Simulation summary

[r²SCAN+rVV10] In-substituted wurtzite GaN (33.3% cation-site substitution), (0001) thin film under +2% biaxial strain, one quasirandom Ga32In16N48 supercell, monodomain state: clamped-ion piezoelectric constant e33 = -0.77 C/m², internal-strain part of the piezoelectric constant e33 = 2.03 C/m², clamped-ion elastic constant C33 = 375 GPa
[r²SCAN+rVV10] Mg-substituted polar orthorhombic Hf0.5Zr0.5O2 with Mg on 3.12% of cation sites and 1.56% of the O sites vacant to compensate it, Zr16Hf15MgO63 SQS (one configuration), (111) film strained biaxially by -1%, collective polarization reversal, anions crossing the cation planes, Pbcm-mediated (remark: not checked against measurements): switching barrier = 139.4 meV per formula unit, energy of the reversed state relative to the start, with the dopants left in place = 1.1 meV per formula unit, spontaneous polarization (half the charge switched along c) = 65.4 μC/cm², spontaneous polarization (normal to the film) = 38.6 μC/cm²
[transition-state theory on r²SCAN+rVV10] bare ruthenium(0001), reaction Ru(EtCp)2 → C14H17Ru* + H* (by C-H scission; Ru(EtCp)2 = bis(ethylcyclopentadienyl)ruthenium) at a full inhibitor layer of ethanethiol (bound by EtSH → C2H5S* + ½ H2; 6.3 per nm²), 1.57 nm² supercell, gas pressure 10 Pa (remark: not checked against measurements; a higher saddle may lie on the way; an unconfirmed saddle; with estimated vibrations): Arrhenius activation energy of the reaction from the adsorbed state (250 °C) = 2.58 eV, log10 of the prefactor of the reaction from the adsorbed state in s⁻¹ (250 °C) = 12.8, log10 of the rate constant of the reaction from the adsorbed state in s⁻¹ (250 °C) = -12.0, log10 of the reverse rate constant in s⁻¹ (250 °C) = 9.0, log10 of the reaction probability per collision (250 °C) = -24.5
[PBE0-D3(BJ)] gas-phase reaction SbI3 + HF → SbFI2 + HI (remark: not checked against measurements; the barrier from the reactants' complex may be much higher): activation enthalpy at 298 K (one step, from separated reactants) = 65.7 kJ/mol, activation entropy at 298 K and 1 bar (one step, from separated reactants) = -130 J/(mol K)
[HSE06 (partly with r²SCAN force constants) + T-matrix and Boltzmann transport] alpha-Al2O3 [R-3c, no. 167], chromium substitutional on aluminum, charge state 0, 3 unpaired spins, defect concentration 1e20 cm⁻³ (remark: the same calculation in r2SCAN missed its lab check; leaves out scattering by the defect's spin or reorientation): mean phonon-defect scattering rate from the mass change alone (2 THz) = 0.069 ns⁻¹, mean phonon-defect scattering rate from the mass change alone (3 THz) = 0.42 ns⁻¹, mean phonon-defect scattering rate from the mass change alone (4 THz) = 1.8 ns⁻¹, mean phonon-defect scattering rate from the mass change alone (6 THz) = 28 ns⁻¹, mean phonon-defect scattering rate from the mass change alone (8 THz) = 62 ns⁻¹, mean phonon-defect scattering rate from the mass change alone (12 THz) = 30 ns⁻¹
[ωB97M-V//ωB97X-D3(BJ)] the gas-phase dissociative electron attachment e⁻ + SbO(OH) → Sb(OH)⁻ + O (remark: not checked against measurements): thermochemical threshold energy at 0 K = 3.62 eV
[HSE06] 2H-MoS2 [P63/mmc], Li on Mo's site (remark: a lower state may be missing): transition level above valence band (-1/-2) = 0.89 eV, transition level below conduction band (-1/-2) = 0.56 eV
[transition-state theory with Eckart tunneling on PW6B95-D3(BJ)//ωB97X-D3(BJ)] the gas-phase protolysis ScCp3 + HCOOH → Sc(HCOO)Cp2 + CpH (remark: the same calculation in ωB97M-V missed its lab check on rates; overstated, as the saddle lies below the reactants): log10 of the rate constant in cm³ molecule⁻¹ s⁻¹ (100 °C, high-pressure limit) = -9.5, log10 of the rate constant in cm³ molecule⁻¹ s⁻¹ (200 °C, high-pressure limit) = -10.0, log10 of the rate constant in cm³ molecule⁻¹ s⁻¹ (300 °C, high-pressure limit) = -10.7, log10 of the rate constant in cm³ molecule⁻¹ s⁻¹ (400 °C, high-pressure limit) = -11.1
[RPBE-D3//r²SCAN+rVV10] MeOH adsorbed on Si(111), with one CH3 on each top Si atom, molecular adsorbate, areal density 0.87 nm⁻² (remark: not checked against measurements): adsorption energy (negative if bound) = -0.18 eV
[r²SCAN+rVV10] hydroxylated monoclinic ZrO2(-111), with 4.5 bridging OH per nm², surface Zr atom (bonded to 6 O, and to Cl of the adsorbate; 1.6 Å below the adsorbate-free surface's top heavy atom; one of 2 alike) beside intact adsorbed HfCl4, coverage 0.75 per nm² (remark: a bond of the surface opens): shortest bond length Zr-O = 2.03 Å, longest bond length Zr-O = 2.30 Å, bond length Zr-Cl (to the adsorbate) = 2.90 Å
[r²SCAN-D4//ωB97X-D3(BJ)] gas-phase dissociative ionization e⁻ + GaCl2(NEt2) → GaCl(NEt2) + Cl⁺ + 2 e⁻ (remark: not checked against measurements): thermochemical threshold energy at 0 K = 17.30 eV
[unimolecular rate theory on ωB97M(2)//PBE0-D3(BJ)] gaseous Ta(CH3)3Cl2, p = 10 Pa, p(N2) = 100 Pa (remark: the same calculation in ωB97M-V missed its lab check on main-group rates; faster routes may be missing): log10 of the total one-step unimolecular decomposition rate in s⁻¹ (100 °C) = -8.8, log10 of the total one-step unimolecular decomposition rate in s⁻¹ (200 °C) = -4.0, log10 of the total one-step unimolecular decomposition rate in s⁻¹ (300 °C) = -0.9, log10 of the total one-step unimolecular decomposition rate in s⁻¹ (400 °C) = 1.4, temperature at which the total one-step unimolecular decomposition rate reaches 0.01 s⁻¹ = 260 °C
[RPBE on r²SCAN geometries] Cu [Fm-3m, no. 225], carbon interstitial at a coherent twin boundary (CTB) lying on (111) (remark: not checked against measurements): segregation energy (on the lowest site in the fault, negative if bound) = -0.086 eV
[r²SCAN + spin-orbit coupling] L12 Rh3Ta, r²SCAN geometry: mean Fermi velocity = 6.37 ×10⁵ m/s
[DD-PBE0 on r²SCAN geometries] interstitial Zn in a-SiCN:H with 21 at.% H, defect charge +2, EF at mid-gap, mean over cells (lowest-energy site in each) (remark: not checked against measurements; the glass is a bond-switching model; the guest binds to a flaw of the glass in some cells; the glass settled further in some cells): solution energy (against a free Zn atom) = 0.38 eV
[harmonic transition-state theory on r²SCAN+rVV10//rev-vdW-DF2] reaction Ti(CH3CH(CH2)CH3)(N(CH3)2)2Cl* + H* → Ti(N(CH3)2)2Cl* + CH3CH(CH3)CH3* on Al-terminated Al3Ti(110) (remark: the same calculation in rev-vdW-DF2 missed its lab check on barriers): log10 of the forward rate constant in s⁻¹ (200 °C, per site at unit coverages) = 8.9, log10 of the forward rate constant in s⁻¹ (300 °C, per site at unit coverages) = 9.7, log10 of the forward rate constant in s⁻¹ (400 °C, per site at unit coverages) = 10.3, log10 of the backward rate constant in s⁻¹ (300 °C, per site at unit coverages) = -1.2
[r2SCAN] amorphous Ga-Zn-O with Ga:Zn = 1:5, O atom (neighbours Ga at 1.84 Å (which has 3 O), Ga at 1.93 Å (5 O), Zn at 2.10 Å (4 O), Zn at 2.17 Å (4 O); 2.33 Å from the defect) at an O vacancy (charge +1; the missing O was bonded to 1 Ga and 3 Zn; nearest metals Ga at 1.7 Å, Zn at 1.9 Å, Zn at 2.5 Å, Zn at 2.7 Å and Ga at 3.2 Å) (remark: a learned potential made the glass; this form is never the stable one in HSE06): net s spin on the atom (in its PAW sphere) = 0.007 electrons, net p spin on the atom (in its PAW sphere) = 0.067 electrons
[PBEsol ΔSCF on HSE06 geometries] SiO2 on Si(111), Si atom (bonded to 1 O at 1.67 Å and 3 Si at 2.33 to 2.42 Å; 1.0 Å into the Si from the interface) in a stack (remark: atoms' shifts narrowly missed their lab check; one small model of the interface; the frozen core made Si's shifts 12% too large in test molecules): core-level Si 2p binding-energy shift (relative to the mean line inside the Si) = 0.83 eV, initial-state part of the Si 2p shift (relative to the mean line inside the Si) = 0.54 eV, final-state (screening) part of the Si 2p shift (relative to the mean line inside the Si) = 0.29 eV
[HSE06 on r²SCAN geometries] amorphous In-Zn-O with In:Zn = 1:1, O atom (bonded to 2 In and 1 Zn; 3.35 Å from the defect) at interstitial H (charge -1; as H on metal; nearest metals Zn at 1.7 Å, In at 1.8 Å, In at 3.1 Å, Zn at 3.1 Å and In at 3.3 Å) (remark: such values missed their lab check; a learned potential made the glass; usually not the lowest form at this charge; includes a lasting rearrangement of the glass): quadrupole coupling C_Q of ¹⁷O = 5.13 MHz
[HSE06-D3(BJ)//r²SCAN+rVV10] otherwise H-covered Si(001)-2×1, reaction Si2H6(g) → SiH3* + SiH3* (dissociative adsorption; SiH3 goes to the P atom and SiH3 to the Si atom) at the two atoms of one dimer (bare Si and bare P), 2.36 nm² cell (remark: r2SCAN+rVV10 missed its lab check on barriers): activation barrier (from the adsorbed state) = 0.58 eV, transition-state energy (relative to the separated reactants) = -0.04 eV, overall barrier (largest rise from any state to a later one) = 0.58 eV
[r²SCAN+rVV10] amorphous InGaZnO4 surface bearing 6.9 OH per square nanometre, etch step *In + *OH + HBr(g) → *In-Br + H2O(g) (HBr turning OH into H2O, with its Br going to In), surface area of 1.16 nm² per cell (remark: one patch of a glass that a learned potential made; the surface is metastable, as it has a lower form): length of the new In-Br bond in the product = 2.58 Å
[r2SCAN] O vacancy in amorphous In–Zn–O with a cation ratio In:Zn of 1:5, simulation cell of 150 atoms, sample ID 6, Fermi level at the conduction band bottom, energies vs. ½O2 (remark: a learned potential made the glass; not checked against measurements; corrected for the glass's own relaxation): formation energy at the most stable site (charge +2) = 1.73 eV, formation energy at the most stable site (charge 0) = 2.71 eV
[ωB97M-V//ωB97X-D3(BJ)] dissociation of rearranged CHBr3⁺ into CHBr2 and Br⁺ in the gas phase (remark: not checked against measurements): dissociation energy at 0 K = 4.10 eV
[r2SCAN] InP [F-43m, no. 216], constant hydrostatic P = 4 GPa, tension ∥ [100], other σij relaxed, σ and ε referenced to the state under P alone (remark: not checked against measurements; approximate; only a few wavevectors were tested): true stress at the first instability (an elastic one) = 20.2 GPa, engineering tensile strain at the first instability = 25.0 %
[ωB97M-V//ωB97X-D3(BJ)] electron-impact dissociative attachment of AlOCl2 gas forming AlOCl and Cl⁻ (remark: not checked against measurements): thermochemical threshold energy at 0 K = -0.27 eV
[PBEsol with a finer k-mesh on r²SCAN+rVV10 geometries] short-circuited Ru(0001)/Hf0.5Zr0.5O2(111)/Ru(0001) capacitor with a polar Pca2_1 film, 6 cation layers, ordered alloy, hcp Ru strained to match the film, abrupt interfaces, single domain, P referenced to cubic fluorite, 1/2 extra F per outermost cation at the top interface, P pointing away from that interface (remark: the same calculation in HSE06 missed its lab check): electron barrier (interface that the polarization points away from) = 1.53 eV, electron barrier (interface that the polarization points toward) = 1.77 eV, hole barrier (interface that the polarization points away from) = 2.50 eV, hole barrier (interface that the polarization points toward) = 2.27 eV
[r²SCAN-D4//PBE0-D3(BJ)] gas-phase reaction Be(OEt)2 → BeH(OEt) + MeCHO (remark: not checked against measurements; the saddle lies below the separated products): activation enthalpy at 298 K (one step) = 175.1 kJ/mol
[HSE06 on r²SCAN+rVV10 geometries] substrate-free HfO2 film with a thickness of 6 cation layers, cut parallel to the (100) plane of the polar Pca21 crystal, ε_biaxial = -3%, bare slab, polar axis ∥ [001] (remark: not checked against measurements; the k-mesh can miss a band edge): ionisation energy (mean of both faces) = 8.71 eV, electron affinity (mean of both faces) = 3.13 eV, calculated band gap (counting any surface states) = 5.58 eV
[r²SCAN-D4/SMD//B3LYP-D4 with 12 explicit outer waters] stepwise complex formation equilibrium [NiF2(H2O)4] + F⁻ ⇌ [NiF3(H2O)3]⁻ + H2O in aqueous medium (remark: the same calculation in ωB97M-V/SMD missed its lab check; the method's mean absolute error on like measurements is 1.9 log units): log10 of the binding constant at 25 °C = -1.4
[RPBE//r²SCAN+rVV10] bare C54-TiSi2(001) slab, HfCl4 adsorbed, A = 1.57 nm² per cell (remark: not checked against measurements; the slab has a lower form): molecular adsorption energy (negative if bound) = -1.71 eV
[PBEsol] molybdenum cluster (n = 2) on a graphene support, lowest-energy geometry found, no chemical reaction with the support (remark: the same calculation in r2SCAN+rVV10 missed its lab check; the program warned about an electronic state): binding energy per atom against isolated adatoms (positive if bound) = 2.21 eV, energy to detach one atom as an isolated adatom = 4.43 eV, energy per atom relative to the bulk metal = 4.50 eV, binding energy per atom against free atoms (positive if bound) = 2.62 eV
[r²SCAN+rVV10] polar orthorhombic (Pca21) Hf0.5Zr0.5O2 with Ti on 6.25% of the cation sites, clamped to the polar phase's (111) plane at -3% biaxial strain, in its own lowest orientation, one quasi-random Hf15Zr15Ti2O64 cell (remark: not checked against measurements): shortest edge of the pseudocubic cell = 4.977 Å, middle edge of the pseudocubic cell = 4.991 Å, longest edge of the pseudocubic cell = 5.169 Å